Simulation summary

r²SCAN run on aragonite-type PrBO₃ finished: closest B–O contact distance = 1.37 Å, closest Pr–O contact distance = 2.43 Å
r²SCAN run on Nb₂RuB₂ [P4/mbm] finished: atomic volume = 11.9 Å3/atom